{"compound": "CH₃C-covered Al/Ir-terminated IrAl(110)", "system": "supercell area of 1.02 nm²", "method": "rev-vdW-DF2", "remark": "not checked against measurements; lies above a mixture of thinner and denser layers in rev-vdW-DF2", "E_form per adsorbate (mean, 8.8 nm⁻², reference states CH₄(g), H₂(g)) [eV]": 2.44}
{"compound": "a-InGaZnO₄ with OH coverage of 6.9 nm⁻²", "system": "C atom (bonded to 3 H and C) of intact adsorbed acetic acid, areal coverage of 0.86 per square nanometer", "method": "PBEsol ΔSCF on r²SCAN+rVV10 geometries", "remark": "not checked against measurements; one small patch, and a learned potential made the glass; the surface is metastable, as it has a lower form", "C 1s XPS chemical shift referenced to the C atom bonded to C and 3 H in the free AcOH molecule [eV]": -1.16}
{"compound": "clean CoSi₂(111) surface with Si–Co–Si trilayer termination", "system": "N atom (in C2H6N; bonded to 2 C, and to Si of the surface) of reacted Ta(NMe2)5 (split into C8H24N4Ta (on Co and Si) and C2H6N (on Si)), areal coverage of 0.91 per square nanometer", "method": "r²SCAN on r²SCAN+rVV10 geometries", "remark": "other products may be lower", "ground-state Bader charge of N [e]": -1.51, "QTAIM charge of N in the presence of the core hole, including the hole's charge [e]": -1.33, "adsorbate's uptake of Bader electrons in response to core ionisation (overstates the charge transfer)": 0.50}
{"compound": "AlMe2Cl adsorbed on Si(111), with one CH3 on each top Si atom", "system": "undissociated, 0.87 molecules/nm²", "method": "RPA+rSE@PBEsol//r²SCAN+rVV10", "remark": "not checked against measurements; counts from the monomer, though the vapour can be largely dimers", "E_slab+ads − E_slab − E_ads,free [eV]": -0.43}
{"compound": "aqueous cleavage of the Si-H bond of Si(SiH3)3-H (a cluster model of silicon) by HF with HCl", "system": "3 extra explicit H2O, [preassociated etchant] = 1 M, direct route, no adduct", "method": "PBE0-D3(BJ)/SMD//B3LYP-D4", "remark": "this method missed its lab check; the change with temperature is unreliable", "log10 k (Eyring, per bond, k in s⁻¹, 80 °C, 1 M preassociated etchant)": -3.5}
{"compound": "reaction CHC* → CH* + C* on Si-terminated hexagonal MoSi2(10-11)", "method": "RPBE//rev-vdW-DF2", "activation barrier relative to the adsorbed reactant [eV]": 1.94}
{"compound": "pseudomorphic Al₀.₂₅Ga₀.₇₅N layer on a GaN(0001) substrate", "system": "N atom (bonded to 1 Al at 1.90 Å and 3 Ga at 1.96 Å; 6.1 Å into the Al0.25Ga0.75N from the interface at the Ga face (0001) of GaN) in a stack", "method": "HSE06", "remark": "one small model of the interface; the alloy is an ordered stand-in", "q_N (IAO, ground state) [e]": -0.91}
{"compound": "amorphous indium gallium zinc oxide with an atomic ratio of In:Ga:Zn = 10:1:1", "system": "O atom (bonded to 2 In and 1 Ga at 1.80 to 2.22 Å), sample 4, generated by quenching, no defect introduced", "method": "r²SCAN with semicore states", "remark": "such values missed their lab check; a learned potential made the glass; the sign means little, as η is near 1", "¹⁷O NMR quadrupolar coupling parameter C_Q [MHz]": 3.39}
{"compound": "water-solvated [Ta(C₂F₃O₂)(OH)₄(H₂O)] complex", "system": "distorted octahedral, singlet, ligand bound by 1 carboxyl O; ligand, in any protonation state: trifluoroacetate", "method": "ωB97M-V/SMD//B3LYP-D4 with no outer waters", "IAO partial charge of Ta [e]": 2.00, "intrinsic atomic orbital charge on the trifluoroacetate ligand [e]": -0.66, "mean IAO fragment charge per hydroxido ligand [e]": -0.36, "total IAO partial charge of the H₂O ligand [e]": 0.12, "maximum hydrogen IAO charge [e]": 0.434}
{"compound": "2H-WS2", "space_group": "P63/mmc", "system": "interstitial H, 2H polytype, at the measured lattice, charge -1, Cs symmetry, local vibrational mode: the 2nd highest of 4, a bend or wag of H across its bond to S", "method": "r²SCAN", "harmonic frequency ω [cm⁻¹]": 808, "harmonic wavenumber with deuterium substituted for the hydrogen atom of the defect [cm⁻¹]": 581, "ω_harm (³²S → ³⁴S, one atom 1.48 Å from the defect H) [cm⁻¹]": 807}
{"compound": "β-Ga₂O₃", "space_group": "C2/m, monoclinic", "system": "oxygen interstitial (Oᵢ), charge +1, spin 1/2, about C1 symmetry, nucleus: O with 3 Ga at 1.84 to 1.96 Å, 2.44 Å from the atom with the most spin", "method": "PBEsol on HSE06 geometries", "a_iso(¹⁷O) [MHz]": -2.87, "anisotropic ¹⁷O hyperfine coupling constant b (A∥ = a + 2b) [MHz]": -3.30, "eQV_zz/h at the ¹⁷O nucleus [MHz]": 5.14, "integrated spin magnetization in the atom's Voronoi volume [electrons]": 0.018}
{"compound": "gas-phase ion-pair formation e⁻ + Mo(NtBu)2H → Mo(NtBu)H⁻ + NtBu⁺ (rearranged) + e⁻", "method": "ωB97M-V//ωB97X-D3(BJ)", "remark": "not checked against measurements; a ground state's spin is unsure", "0 K thermochemical threshold energy [eV]": 9.77}
{"compound": "rutile O₂Ti", "system": "fluorine replacing oxygen (F_O), charge 0, spin 1/2, about Cs symmetry, nucleus: Ti with 6 O at 1.91 to 2.03 Å, 3.54 Å from the atom with the most spin", "method": "r²SCAN on HSE06 geometries", "integrated spin magnetization in the atom's Voronoi volume [electrons]": 0.028}
{"compound": "one W-for-Al substitution 5.8 Å deep in RuAl(100) with Al termination", "method": "rev-vdW-DF2", "remark": "this method missed its lab check on pure metals", "substitution energy E_sub (W on the Al site, elemental solid reference states) [eV]": 0.32}
{"compound": "wurtzite AlN with Mg on 25% of the cation sites and Hf on 25% of the cation sites", "system": "stress-free, one quasi-random Al24Mg12Hf12N48 cell, single domain", "method": "r²SCAN+rVV10", "remark": "not checked against measurements", "piezoelectric stress coefficient e33 [C/m²]": 3.27, "piezoelectric stress coefficient e31 [C/m²]": -0.73, "piezoelectric stress coefficient e15 [C/m²]": -0.25, "effective piezoelectric stress coefficient e31,f of a clamped film [C/m²]": -3.42}
{"compound": "gas-phase reaction MgCl(NCO) → MgCl + NCO", "method": "ωB97M-V//PBE0-D3(BJ)", "remark": "not checked against measurements", "bond dissociation energy at 298 K (as an enthalpy) [kJ/mol]": 460.4, "ΔG_r at 298 K and 1 bar [kJ/mol]": 415, "ΔG_r at 500 K and 1 bar [kJ/mol]": 382, "ΔG_r at 700 K and 1 bar [kJ/mol]": 349}
{"compound": "unsupported 6-cation-layer Hf₀.₅Zr₀.₅O₂ (100) slab cleaved from the antipolar Pbca phase", "system": "indexing cell: 10.0 × 5.2 × 5.1 Å, cation order: alternating Hf/Zr planes, surface cell: 1×2, adsorbates: none", "method": "r²SCAN+rVV10", "remark": "the same calculation in HSE06 missed its lab check; the k-mesh can miss a band edge", "E_vac − E_VBM(bulk) averaged over both surfaces [eV]": 7.84}
{"compound": "gas-phase dissociative ionization e⁻ + Se(NH2)(NEtMe) → Se(NEtMe) + NH2⁺ + 2 e⁻", "method": "PBE0-D3(BJ)//ωB97X-D3(BJ)", "remark": "not checked against measurements", "0 K thermochemical threshold energy [eV]": 13.22}
{"compound": "Ta", "space_group": "Im3̄m, cubic", "system": "tin at a substitutional site (Sn_Ta)", "method": "PBEsol + defect scattering theory", "dilute-limit defect resistivity per at.% [μΩ cm per at.%]": 6.25}
{"compound": "CH₃CH(CH₃)CH₃* → CH₃CH(CH₂)CH₃* + H* on Al/Ni-terminated NiAl(110)", "method": "r²SCAN+rVV10//rev-vdW-DF2", "remark": "the same calculation in rev-vdW-DF2 missed its lab check", "activation barrier relative to the adsorbed reactant [eV]": 1.34, "E_TS − E(gas-phase reactant) [eV]": 0.95}
{"compound": "La/Ta-codoped Hf₀.₅Zr₀.₅O₂ in the antipolar Pbca phase, 12.5 cation% La and 12.5 cation% Ta", "system": "no applied stress, one SQS realization with cell contents Hf₁₂Zr₁₂La₄Ta₄O₆₄", "method": "HSE06 on r²SCAN+rVV10 geometries", "remark": "not checked against measurements; the polar phase is strongly distorted", "highest occupied energy level vs. that of the polar Pca2_1 polymorph, aligned on the anions [eV]": 0.18, "CBO with respect to the polar Pca21 phase, aligned at the anions [eV]": -0.32}
{"compound": "symmetric Σ11 coincidence site lattice boundary with boundary plane (113) and tilt axis [11̄0] in face-centred cubic silver", "method": "r²SCAN", "remark": "not checked against measurements", "separation work [J/m2]": 1.94}
{"compound": "CH₂N* → CH₂* + N* on Al/Rh-terminated RhAl(110)", "method": "RPBE//rev-vdW-DF2", "remark": "not checked against measurements", "reaction energy for separately adsorbed reactants and products [eV]": 1.12}
{"compound": "the aqueous cleavage of the Si-C bond of Si(OH)3-CH2SiH3 (a cluster model of SiC or SiCO) by F⁻", "system": "2 further explicit waters, etchant at 1 mol/L, associative path", "method": "r²SCAN-D4/SMD//B3LYP-D4", "remark": "this method missed its lab check", "Gibbs free energy of association of the separated reactants into the reactant complex at 25 °C [kJ/mol]": -9.0, "ΔG‡(TS1) vs. separated reactants (Si–F formation, 25 °C) [kJ/mol]": 35.3, "free energy ΔG of the reaction intermediate referenced to infinitely separated reactants (adduct, 25 °C) [kJ/mol]": 24.2, "ΔG of TS2 vs. separated reactants (Si–C cleavage + H transfer, 25 °C) [kJ/mol]": 107.4, "ΔG of the product complex vs. separated reactants (25 °C) [kJ/mol]": -69.4}